First-principles data

At the r2SCAN+rVV10 level, a CuHg$_2$AlTe$_4$(1 1 0) slab (I$\bar{4}$) shows a surface energy of 0.53 J/m². According to r²SCAN, a Heusler Ru$_2$NbAl(1 1 0) slab has a surface energy of 2.79 J/m². According to r²SCAN, a hexagonal Laves phase HfAl$_2$(11$\bar{2}$0) slab has a surface energy of 1.74 J/m². According to r2SCAN+rVV10, a ZnBe$_4$Se$_5$(1 1 0) slab (Cmc2$_1$) has a surface energy of 0.61 J/m². At the r2SCAN+rVV10 level, a SiI$_2$(1 0 1) slab (Pnma) shows a surface energy of 0.12 J/m². According to GGA-PBEsol, a Sc$_{15}$VRu$_8$OsPt$_7$(21$\bar{3}$1) slab (R3m) has a surface energy of 2.10 J/m². At the r²SCAN level, the (001) surface of CaAl2ThO6 (Pmc21) shows a surface energy of 1.59 J/m². According to r2SCAN+rVV10, a Sr$_2$Mg$_3$Se$_5$(1 0 1) slab (C2/m) has a surface energy of 0.47 J/m². At the r2SCAN+rVV10 level, the (0001) surface of CaC2S2O6F6 (R-3) shows a surface energy of 0.07 J/m². At the r²SCAN level, a Zr$_3$GeO$_8$(1 1 2) slab (I$\bar{4}$2m) shows a surface energy of 1.52 J/m². At the r²SCAN level, a Ca$_2$BiVO$_6$(1 3 0) slab (Cmc2$_1$) shows a surface energy of 0.60 J/m². According to r2SCAN+rVV10, an Yb$_3$SiO(2 1 0) slab (Pnma) has a surface energy of 1.38 J/m². At the r2SCAN+rVV10 level, the (0001) surface of Ni12GaTe20Cl3 (P-3m1) (no spin) shows a surface energy of 0.06 J/m². According to r²SCAN, the (210) surface of NbO(PO4) (Pna21) has a surface energy of 1.20 J/m². According to r²SCAN, the (0001) surface of ThAg35 (P-6m2) has a surface energy of 0.89 J/m². According to r2SCAN+rVV10, an InBr(1 0 1) slab (Cmcm) has a surface energy of 0.22 J/m².